Task: estimate the HSE06 on r2SCAN geometries result for an O atom (bonded to 3 In; 2.04 Å from the defect) at interstitial H (charge +1; as a hydroxyl; nearest metals In at 2.5 Å, In at 2.5 Å, In at 2.8 Å, In at 3.0 Å and In at 3.3 Å) in amorphous oxide with a metal composition of In:Ga:Zn = 4:1:1 (remark: such values missed their lab check; a learned potential made the glass).
Answer: quadrupole coupling C_Q of ¹⁷O 5.05 MHz

Task: estimate the HSE06 on r2SCAN geometries result for an O atom (bonded to 3 Ga; 3.26 Å from the defect) at an O vacancy (charge 0; the missing O was bonded to 1 In, 1 Ga and 1 Zn; nearest metals Ga at 1.5 Å, In at 1.8 Å, Zn at 2.5 Å, Ga at 3.3 Å and Ga at 3.5 Å) in amorphous oxide with a metal composition of In:Ga:Zn = 1:4:1 (remark: such values missed their lab check; a learned potential made the glass).
Answer: quadrupole coupling C_Q of ¹⁷O 4.41 MHz

Task: estimate the LAK on r2SCAN geometries result for an O atom (of a hydroxyl; neighbours Ga at 1.85 Å (which has 4 O), Ga at 1.90 Å (4 O); H at 0.996 Å; 1.0 Å from the defect) at interstitial H (charge -1; as a hydroxyl; nearest metals Ga at 2.4 Å, Ga at 2.4 Å, Ga at 2.6 Å, Ga at 2.9 Å and Ga at 3.0 Å) in amorphous Ga-Zn oxide (Ga:Zn = 2:1) (remark: such values missed their lab check; a learned potential made the glass; metals trap two of the electrons; includes a lasting rearrangement of the glass; the sign means little, as η is near 1).
Answer: quadrupole coupling C_Q of ¹⁷O 5.73 MHz and field-gradient asymmetry η 0.91

Q: What does HSE06 on r2SCAN geometries give for an O atom (of a hydroxyl; neighbours Zn at 2.07 Å (which has 4 O), Zn at 2.07 Å (4 O), Zn at 2.07 Å (4 O); H at 0.987 Å; 0.99 Å from the defect) at interstitial H (charge +1; as a hydroxyl; nearest metals Zn at 2.3 Å, Zn at 2.3 Å, Zn at 2.6 Å, Zn at 2.9 Å and In at 3.0 Å) in amorphous InZnO_x (In/Zn = 1/1) (remark: such values missed their lab check; a learned potential made the glass; the sign means little, as η is near 1)?
A: The quadrupole coupling C_Q of ¹⁷O is 5.22 MHz and the field-gradient asymmetry η is 0.96.